Calculated properties

SnLi2SeS2 in Cmc2_1, temperature: 300, mass of: Li, mass: 107.9; Boltzmann equation in r2SCAN+rVV10, with Li's mass set to 107.9; share of κ_lat due to interband phonon tunnelling at 300 K (r2SCAN, Boltzmann equation, mass substitution on one element): 5.00 %; 4-phonon to total scattering rate ratio τ_4ph⁻¹/τ_tot⁻¹ for heat-carrying modes with one element's mass rescaled (phonon BTE, r2SCAN, 300 K): 15.0 %; Λ_50 at 300 K (phonon BTE, r2SCAN, mass of one element changed): 65.4 nm; lattice thermal conductivity along the a axis at 300 K from the Boltzmann transport equation in r2SCAN with the atomic mass of one element changed: 2.59 W/(m K); b-direction κ_ph at 300 K from the Peierls–Boltzmann equation at the r²SCAN level, with one element assigned a different atomic mass: 2.60 W/(m K); c-axis lattice thermal conductivity at 300 K from the Boltzmann transport equation in r2SCAN with the atomic mass of one element altered: 2.91 W/(m K)
defect chalcopyrite zinc thiogallate, temperature: 300, mass of: Zn, mass: 200.6; Boltzmann equation in r2SCAN, with Zn's mass set to 200.6; share of κ_lat due to interband phonon tunnelling at 300 K (r2SCAN, Boltzmann equation, mass substitution on one element): 0.57 %; 4-phonon to total scattering rate ratio τ_4ph⁻¹/τ_tot⁻¹ for heat-carrying modes with one element's mass rescaled (phonon BTE, r2SCAN, 300 K): 7.2 %; Λ_50 at 300 K (phonon BTE, r2SCAN, mass of one element changed): 218.9 nm; lattice thermal conductivity along the a axis at 300 K from the Boltzmann transport equation in r2SCAN with the atomic mass of one element changed: 9.28 W/(m K); b-direction κ_ph at 300 K from the Peierls–Boltzmann equation at the r²SCAN level, with one element assigned a different atomic mass: 9.28 W/(m K); c-axis lattice thermal conductivity at 300 K from the Boltzmann transport equation in r2SCAN with the atomic mass of one element altered: 9.91 W/(m K)
gallium antimonate in P2_1/c, temperature: 300, mass of: Ga, mass: 121.8; Boltzmann equation in r2SCAN, with Ga's mass set to 121.8; share of κ_lat due to interband phonon tunnelling at 300 K (r2SCAN, Boltzmann equation, mass substitution on one element): 1.54 %; 4-phonon to total scattering rate ratio τ_4ph⁻¹/τ_tot⁻¹ for heat-carrying modes with one element's mass rescaled (phonon BTE, r2SCAN, 300 K): 6.1 %; Λ_50 at 300 K (phonon BTE, r2SCAN, mass of one element changed): 39.9 nm; lattice thermal conductivity along the a axis at 300 K from the Boltzmann transport equation in r2SCAN with the atomic mass of one element changed: 17.63 W/(m K); b-direction κ_ph at 300 K from the Peierls–Boltzmann equation at the r²SCAN level, with one element assigned a different atomic mass: 15.27 W/(m K); c-axis lattice thermal conductivity at 300 K from the Boltzmann transport equation in r2SCAN with the atomic mass of one element altered: 19.50 W/(m K)
HgCu2SiTe2S2 in C2, temperature: 300, mass of: S, mass: 79.0; Boltzmann equation in r2SCAN+rVV10, with S's mass set to 79; share of κ_lat due to interband phonon tunnelling at 300 K (r2SCAN, Boltzmann equation, mass substitution on one element): 6.47 %; 4-phonon to total scattering rate ratio τ_4ph⁻¹/τ_tot⁻¹ for heat-carrying modes with one element's mass rescaled (phonon BTE, r2SCAN, 300 K): 23.1 %; Λ_50 at 300 K (phonon BTE, r2SCAN, mass of one element changed): 50.2 nm; lattice thermal conductivity along the a axis at 300 K from the Boltzmann transport equation in r2SCAN with the atomic mass of one element changed: 1.30 W/(m K); b-direction κ_ph at 300 K from the Peierls–Boltzmann equation at the r²SCAN level, with one element assigned a different atomic mass: 1.42 W/(m K); c-axis lattice thermal conductivity at 300 K from the Boltzmann transport equation in r2SCAN with the atomic mass of one element altered: 1.62 W/(m K)
ordered Hg0.5Cd0.5Te in P-4m2, temperature: 300, mass of: Hg, mass: 65.4; Boltzmann equation in r2SCAN+rVV10, with Hg's mass set to 65.4; share of κ_lat due to interband phonon tunnelling at 300 K (r2SCAN, Boltzmann equation, mass substitution on one element): 7.00 %; 4-phonon to total scattering rate ratio τ_4ph⁻¹/τ_tot⁻¹ for heat-carrying modes with one element's mass rescaled (phonon BTE, r2SCAN, 300 K): 47.0 %; Λ_50 at 300 K (phonon BTE, r2SCAN, mass of one element changed): 15.3 nm; lattice thermal conductivity along the a axis at 300 K from the Boltzmann transport equation in r2SCAN with the atomic mass of one element changed: 1.31 W/(m K); b-direction κ_ph at 300 K from the Peierls–Boltzmann equation at the r²SCAN level, with one element assigned a different atomic mass: 1.31 W/(m K); c-axis lattice thermal conductivity at 300 K from the Boltzmann transport equation in r2SCAN with the atomic mass of one element altered: 1.44 W/(m K)
Ga4GeAs2Te in I-42m, temperature: 300, mass of: Te, mass: 77.2; Boltzmann equation in r2SCAN+rVV10, with Te's mass set to 77.2; share of κ_lat due to interband phonon tunnelling at 300 K (r2SCAN, Boltzmann equation, mass substitution on one element): 0.84 %; 4-phonon to total scattering rate ratio τ_4ph⁻¹/τ_tot⁻¹ for heat-carrying modes with one element's mass rescaled (phonon BTE, r2SCAN, 300 K): 10.0 %; Λ_50 at 300 K (phonon BTE, r2SCAN, mass of one element changed): 152.9 nm; lattice thermal conductivity along the a axis at 300 K from the Boltzmann transport equation in r2SCAN with the atomic mass of one element changed: 19.66 W/(m K); b-direction κ_ph at 300 K from the Peierls–Boltzmann equation at the r²SCAN level, with one element assigned a different atomic mass: 19.66 W/(m K); c-axis lattice thermal conductivity at 300 K from the Boltzmann transport equation in r2SCAN with the atomic mass of one element altered: 17.81 W/(m K)
CuTaO3 in R-3c, temperature: 300, mass of: Cu, mass: 7.0; Boltzmann equation in r2SCAN, with Cu's mass set to 7; share of κ_lat due to interband phonon tunnelling at 300 K (r2SCAN, Boltzmann equation, mass substitution on one element): 9.52 %; 4-phonon to total scattering rate ratio τ_4ph⁻¹/τ_tot⁻¹ for heat-carrying modes with one element's mass rescaled (phonon BTE, r2SCAN, 300 K): 18.5 %; Λ_50 at 300 K (phonon BTE, r2SCAN, mass of one element changed): 10.9 nm; lattice thermal conductivity along the a axis at 300 K from the Boltzmann transport equation in r2SCAN with the atomic mass of one element changed: 6.04 W/(m K); b-direction κ_ph at 300 K from the Peierls–Boltzmann equation at the r²SCAN level, with one element assigned a different atomic mass: 6.04 W/(m K); c-axis lattice thermal conductivity at 300 K from the Boltzmann transport equation in r2SCAN with the atomic mass of one element altered: 6.97 W/(m K)
AlMg2CuTe4 in I-42m, temperature: 300, mass of: Te, mass: 79.0; Boltzmann equation in r2SCAN, with Te's mass set to 79; share of κ_lat due to interband phonon tunnelling at 300 K (r2SCAN, Boltzmann equation, mass substitution on one element): 1.39 %; 4-phonon to total scattering rate ratio τ_4ph⁻¹/τ_tot⁻¹ for heat-carrying modes with one element's mass rescaled (phonon BTE, r2SCAN, 300 K): 18.4 %; Λ_50 at 300 K (phonon BTE, r2SCAN, mass of one element changed): 132.0 nm; lattice thermal conductivity along the a axis at 300 K from the Boltzmann transport equation in r2SCAN with the atomic mass of one element changed: 6.76 W/(m K); b-direction κ_ph at 300 K from the Peierls–Boltzmann equation at the r²SCAN level, with one element assigned a different atomic mass: 6.76 W/(m K); c-axis lattice thermal conductivity at 300 K from the Boltzmann transport equation in r2SCAN with the atomic mass of one element altered: 6.21 W/(m K)
ordered CuIn0.5Al0.5S2 in I-42m, temperature: 300, mass of: Al, mass: 69.7; Boltzmann equation in r2SCAN, with Al's mass set to 69.7; share of κ_lat due to interband phonon tunnelling at 300 K (r2SCAN, Boltzmann equation, mass substitution on one element): 1.46 %; 4-phonon to total scattering rate ratio τ_4ph⁻¹/τ_tot⁻¹ for heat-carrying modes with one element's mass rescaled (phonon BTE, r2SCAN, 300 K): 16.8 %; Λ_50 at 300 K (phonon BTE, r2SCAN, mass of one element changed): 157.0 nm; lattice thermal conductivity along the a axis at 300 K from the Boltzmann transport equation in r2SCAN with the atomic mass of one element changed: 8.36 W/(m K); b-direction κ_ph at 300 K from the Peierls–Boltzmann equation at the r²SCAN level, with one element assigned a different atomic mass: 8.36 W/(m K); c-axis lattice thermal conductivity at 300 K from the Boltzmann transport equation in r2SCAN with the atomic mass of one element altered: 6.81 W/(m K)
ordered Mg0.5Hg0.25Zn0.25Se in I-42m, temperature: 300, mass of: Hg, mass: 65.4; Boltzmann equation in r2SCAN+rVV10, with Hg's mass set to 65.4; share of κ_lat due to interband phonon tunnelling at 300 K (r2SCAN, Boltzmann equation, mass substitution on one element): 3.28 %; 4-phonon to total scattering rate ratio τ_4ph⁻¹/τ_tot⁻¹ for heat-carrying modes with one element's mass rescaled (phonon BTE, r2SCAN, 300 K): 28.6 %; Λ_50 at 300 K (phonon BTE, r2SCAN, mass of one element changed): 52.2 nm; lattice thermal conductivity along the a axis at 300 K from the Boltzmann transport equation in r2SCAN with the atomic mass of one element changed: 3.97 W/(m K); b-direction κ_ph at 300 K from the Peierls–Boltzmann equation at the r²SCAN level, with one element assigned a different atomic mass: 3.97 W/(m K); c-axis lattice thermal conductivity at 300 K from the Boltzmann transport equation in r2SCAN with the atomic mass of one element altered: 3.39 W/(m K)
lithium cyanamide in I4/mmm, temperature: 300, grain: 20, mass of: Li, mass: 20.0; Boltzmann equation in r2SCAN, with Li's mass set to 20; share of κ_lat due to interband phonon tunnelling at 300 K (r2SCAN, Boltzmann equation, mass substitution on one element): 1.87 %; 4-phonon to total scattering rate ratio τ_4ph⁻¹/τ_tot⁻¹ for heat-carrying modes with one element's mass rescaled (phonon BTE, r2SCAN, 300 K): 33.8 %; Λ_50 at 300 K (phonon BTE, r2SCAN, mass of one element changed): 17.9 nm; lattice thermal conductivity along the a axis at 300 K from the Boltzmann transport equation in r2SCAN with the atomic mass of one element changed: 12.88 W/(m K); b-direction κ_ph at 300 K from the Peierls–Boltzmann equation at the r²SCAN level, with one element assigned a different atomic mass: 12.88 W/(m K); c-axis lattice thermal conductivity at 300 K from the Boltzmann transport equation in r2SCAN with the atomic mass of one element altered: 10.34 W/(m K)
Be4WO7 in F-43m, temperature: 300, mass of: W, mass: 48.0; Boltzmann equation in r2SCAN, with W's mass set to 48; share of κ_lat due to interband phonon tunnelling at 300 K (r2SCAN, Boltzmann equation, mass substitution on one element): 1.57 %; 4-phonon to total scattering rate ratio τ_4ph⁻¹/τ_tot⁻¹ for heat-carrying modes with one element's mass rescaled (phonon BTE, r2SCAN, 300 K): 2.9 %; Λ_50 at 300 K (phonon BTE, r2SCAN, mass of one element changed): 150.2 nm; lattice thermal conductivity along the a axis at 300 K from the Boltzmann transport equation in r2SCAN with the atomic mass of one element changed: 58.61 W/(m K); b-direction κ_ph at 300 K from the Peierls–Boltzmann equation at the r²SCAN level, with one element assigned a different atomic mass: 58.61 W/(m K); c-axis lattice thermal conductivity at 300 K from the Boltzmann transport equation in r2SCAN with the atomic mass of one element altered: 58.61 W/(m K)
MgS in F-43m, temperature: 300, grain: 20, mass of: Mg, mass: 65.4; Boltzmann equation in r2SCAN, with Mg's mass set to 65.4; share of κ_lat due to interband phonon tunnelling at 300 K (r2SCAN, Boltzmann equation, mass substitution on one element): 0.54 %; 4-phonon to total scattering rate ratio τ_4ph⁻¹/τ_tot⁻¹ for heat-carrying modes with one element's mass rescaled (phonon BTE, r2SCAN, 300 K): 13.4 %; Λ_50 at 300 K (phonon BTE, r2SCAN, mass of one element changed): 174.1 nm; lattice thermal conductivity along the a axis at 300 K from the Boltzmann transport equation in r2SCAN with the atomic mass of one element changed: 30.69 W/(m K); b-direction κ_ph at 300 K from the Peierls–Boltzmann equation at the r²SCAN level, with one element assigned a different atomic mass: 30.69 W/(m K); c-axis lattice thermal conductivity at 300 K from the Boltzmann transport equation in r2SCAN with the atomic mass of one element altered: 30.69 W/(m K)
Sb2OSe2 in C2/m, temperature: 300, mass of: O, mass: 79.0; Boltzmann equation in r2SCAN+rVV10, with O's mass set to 79; share of κ_lat due to interband phonon tunnelling at 300 K (r2SCAN, Boltzmann equation, mass substitution on one element): 11.70 %; 4-phonon to total scattering rate ratio τ_4ph⁻¹/τ_tot⁻¹ for heat-carrying modes with one element's mass rescaled (phonon BTE, r2SCAN, 300 K): 12.9 %; Λ_50 at 300 K (phonon BTE, r2SCAN, mass of one element changed): 17.4 nm; lattice thermal conductivity along the a axis at 300 K from the Boltzmann transport equation in r2SCAN with the atomic mass of one element changed: 0.87 W/(m K); b-direction κ_ph at 300 K from the Peierls–Boltzmann equation at the r²SCAN level, with one element assigned a different atomic mass: 3.33 W/(m K); c-axis lattice thermal conductivity at 300 K from the Boltzmann transport equation in r2SCAN with the atomic mass of one element altered: 1.01 W/(m K)
Mg3Se2S in Cmc2_1, temperature: 300, mass of: Mg, mass: 63.3; Boltzmann equation in r2SCAN, with Mg's mass set to 63.3; share of κ_lat due to interband phonon tunnelling at 300 K (r2SCAN, Boltzmann equation, mass substitution on one element): 1.25 %; 4-phonon to total scattering rate ratio τ_4ph⁻¹/τ_tot⁻¹ for heat-carrying modes with one element's mass rescaled (phonon BTE, r2SCAN, 300 K): 12.4 %; Λ_50 at 300 K (phonon BTE, r2SCAN, mass of one element changed): 124.5 nm; lattice thermal conductivity along the a axis at 300 K from the Boltzmann transport equation in r2SCAN with the atomic mass of one element changed: 10.74 W/(m K); b-direction κ_ph at 300 K from the Peierls–Boltzmann equation at the r²SCAN level, with one element assigned a different atomic mass: 11.26 W/(m K); c-axis lattice thermal conductivity at 300 K from the Boltzmann transport equation in r2SCAN with the atomic mass of one element altered: 12.10 W/(m K)
chalcopyrite magnesium germanium arsenide, temperature: 300, mass of: Mg, mass: 107.9; Boltzmann equation in r2SCAN, with Mg's mass set to 107.9; share of κ_lat due to interband phonon tunnelling at 300 K (r2SCAN, Boltzmann equation, mass substitution on one element): 0.97 %; 4-phonon to total scattering rate ratio τ_4ph⁻¹/τ_tot⁻¹ for heat-carrying modes with one element's mass rescaled (phonon BTE, r2SCAN, 300 K): 9.0 %; Λ_50 at 300 K (phonon BTE, r2SCAN, mass of one element changed): 215.5 nm; lattice thermal conductivity along the a axis at 300 K from the Boltzmann transport equation in r2SCAN with the atomic mass of one element changed: 10.37 W/(m K); b-direction κ_ph at 300 K from the Peierls–Boltzmann equation at the r²SCAN level, with one element assigned a different atomic mass: 10.37 W/(m K); c-axis lattice thermal conductivity at 300 K from the Boltzmann transport equation in r2SCAN with the atomic mass of one element altered: 10.64 W/(m K)
trirutile magnesium antimonate, temperature: 300, mass of: Mg, mass: 65.4; Boltzmann equation in r2SCAN, with Mg's mass set to 65.4; share of κ_lat due to interband phonon tunnelling at 300 K (r2SCAN, Boltzmann equation, mass substitution on one element): 1.05 %; 4-phonon to total scattering rate ratio τ_4ph⁻¹/τ_tot⁻¹ for heat-carrying modes with one element's mass rescaled (phonon BTE, r2SCAN, 300 K): 3.0 %; Λ_50 at 300 K (phonon BTE, r2SCAN, mass of one element changed): 101.1 nm; lattice thermal conductivity along the a axis at 300 K from the Boltzmann transport equation in r2SCAN with the atomic mass of one element changed: 29.42 W/(m K); b-direction κ_ph at 300 K from the Peierls–Boltzmann equation at the r²SCAN level, with one element assigned a different atomic mass: 29.42 W/(m K); c-axis lattice thermal conductivity at 300 K from the Boltzmann transport equation in r2SCAN with the atomic mass of one element altered: 34.85 W/(m K)
ordered MgTe0.75S0.25 in Pmm2, temperature: 300, mass of: Mg, mass: 112.4; Boltzmann equation in r2SCAN+rVV10, with Mg's mass set to 112.4; share of κ_lat due to interband phonon tunnelling at 300 K (r2SCAN, Boltzmann equation, mass substitution on one element): 1.29 %; 4-phonon to total scattering rate ratio τ_4ph⁻¹/τ_tot⁻¹ for heat-carrying modes with one element's mass rescaled (phonon BTE, r2SCAN, 300 K): 14.6 %; Λ_50 at 300 K (phonon BTE, r2SCAN, mass of one element changed): 93.5 nm; lattice thermal conductivity along the a axis at 300 K from the Boltzmann transport equation in r2SCAN with the atomic mass of one element changed: 6.52 W/(m K); b-direction κ_ph at 300 K from the Peierls–Boltzmann equation at the r²SCAN level, with one element assigned a different atomic mass: 5.48 W/(m K); c-axis lattice thermal conductivity at 300 K from the Boltzmann transport equation in r2SCAN with the atomic mass of one element altered: 4.93 W/(m K)
chalcopyrite lithium aluminum telluride, temperature: 300, mass of: Li, mass: 63.5; Boltzmann equation in r2SCAN, with Li's mass set to 63.5; share of κ_lat due to interband phonon tunnelling at 300 K (r2SCAN, Boltzmann equation, mass substitution on one element): 2.00 %; 4-phonon to total scattering rate ratio τ_4ph⁻¹/τ_tot⁻¹ for heat-carrying modes with one element's mass rescaled (phonon BTE, r2SCAN, 300 K): 13.0 %; Λ_50 at 300 K (phonon BTE, r2SCAN, mass of one element changed): 88.4 nm; lattice thermal conductivity along the a axis at 300 K from the Boltzmann transport equation in r2SCAN with the atomic mass of one element changed: 3.56 W/(m K); b-direction κ_ph at 300 K from the Peierls–Boltzmann equation at the r²SCAN level, with one element assigned a different atomic mass: 3.56 W/(m K); c-axis lattice thermal conductivity at 300 K from the Boltzmann transport equation in r2SCAN with the atomic mass of one element altered: 4.20 W/(m K)
Hf3Ca2O8 in C2/m, temperature: 300, mass of: Hf, mass: 40.0; Boltzmann equation in r2SCAN, with Hf's mass set to 40; share of κ_lat due to interband phonon tunnelling at 300 K (r2SCAN, Boltzmann equation, mass substitution on one element): 4.95 %; 4-phonon to total scattering rate ratio τ_4ph⁻¹/τ_tot⁻¹ for heat-carrying modes with one element's mass rescaled (phonon BTE, r2SCAN, 300 K): 4.0 %; Λ_50 at 300 K (phonon BTE, r2SCAN, mass of one element changed): 38.4 nm; lattice thermal conductivity along the a axis at 300 K from the Boltzmann transport equation in r2SCAN with the atomic mass of one element changed: 6.97 W/(m K); b-direction κ_ph at 300 K from the Peierls–Boltzmann equation at the r²SCAN level, with one element assigned a different atomic mass: 8.98 W/(m K); c-axis lattice thermal conductivity at 300 K from the Boltzmann transport equation in r2SCAN with the atomic mass of one element altered: 10.35 W/(m K)
GaZn2CuTe4 in I-42m, temperature: 300, mass of: Ga, mass: 27.0; Boltzmann equation in r2SCAN+rVV10, with Ga's mass set to 27; share of κ_lat due to interband phonon tunnelling at 300 K (r2SCAN, Boltzmann equation, mass substitution on one element): 0.86 %; 4-phonon to total scattering rate ratio τ_4ph⁻¹/τ_tot⁻¹ for heat-carrying modes with one element's mass rescaled (phonon BTE, r2SCAN, 300 K): 16.8 %; Λ_50 at 300 K (phonon BTE, r2SCAN, mass of one element changed): 204.7 nm; lattice thermal conductivity along the a axis at 300 K from the Boltzmann transport equation in r2SCAN with the atomic mass of one element changed: 12.70 W/(m K); b-direction κ_ph at 300 K from the Peierls–Boltzmann equation at the r²SCAN level, with one element assigned a different atomic mass: 12.70 W/(m K); c-axis lattice thermal conductivity at 300 K from the Boltzmann transport equation in r2SCAN with the atomic mass of one element altered: 12.62 W/(m K)
ScCa2SbO6 in P2_1/c, temperature: 300, mass of: Ca, mass: 87.6; Boltzmann equation in r2SCAN, with Ca's mass set to 87.6; share of κ_lat due to interband phonon tunnelling at 300 K (r2SCAN, Boltzmann equation, mass substitution on one element): 7.64 %; 4-phonon to total scattering rate ratio τ_4ph⁻¹/τ_tot⁻¹ for heat-carrying modes with one element's mass rescaled (phonon BTE, r2SCAN, 300 K): 8.2 %; Λ_50 at 300 K (phonon BTE, r2SCAN, mass of one element changed): 69.3 nm; lattice thermal conductivity along the a axis at 300 K from the Boltzmann transport equation in r2SCAN with the atomic mass of one element changed: 5.37 W/(m K); b-direction κ_ph at 300 K from the Peierls–Boltzmann equation at the r²SCAN level, with one element assigned a different atomic mass: 5.46 W/(m K); c-axis lattice thermal conductivity at 300 K from the Boltzmann transport equation in r2SCAN with the atomic mass of one element altered: 5.78 W/(m K)
CdBe3Te4 in P-43m, temperature: 300, mass of: Cd, mass: 24.3; Boltzmann equation in r2SCAN, with Cd's mass set to 24.3; share of κ_lat due to interband phonon tunnelling at 300 K (r2SCAN, Boltzmann equation, mass substitution on one element): 0.87 %; 4-phonon to total scattering rate ratio τ_4ph⁻¹/τ_tot⁻¹ for heat-carrying modes with one element's mass rescaled (phonon BTE, r2SCAN, 300 K): 9.7 %; Λ_50 at 300 K (phonon BTE, r2SCAN, mass of one element changed): 87.5 nm; lattice thermal conductivity along the a axis at 300 K from the Boltzmann transport equation in r2SCAN with the atomic mass of one element changed: 18.11 W/(m K); b-direction κ_ph at 300 K from the Peierls–Boltzmann equation at the r²SCAN level, with one element assigned a different atomic mass: 18.11 W/(m K); c-axis lattice thermal conductivity at 300 K from the Boltzmann transport equation in r2SCAN with the atomic mass of one element altered: 18.11 W/(m K)
InSiS3 in P-31m, temperature: 300, mass of: In, mass: 28.0; Boltzmann equation in r2SCAN+rVV10, with In's mass set to 28; share of κ_lat due to interband phonon tunnelling at 300 K (r2SCAN, Boltzmann equation, mass substitution on one element): 3.09 %; 4-phonon to total scattering rate ratio τ_4ph⁻¹/τ_tot⁻¹ for heat-carrying modes with one element's mass rescaled (phonon BTE, r2SCAN, 300 K): 5.1 %; Λ_50 at 300 K (phonon BTE, r2SCAN, mass of one element changed): 56.1 nm; lattice thermal conductivity along the a axis at 300 K from the Boltzmann transport equation in r2SCAN with the atomic mass of one element changed: 12.83 W/(m K); b-direction κ_ph at 300 K from the Peierls–Boltzmann equation at the r²SCAN level, with one element assigned a different atomic mass: 12.83 W/(m K); c-axis lattice thermal conductivity at 300 K from the Boltzmann transport equation in r2SCAN with the atomic mass of one element altered: 2.32 W/(m K)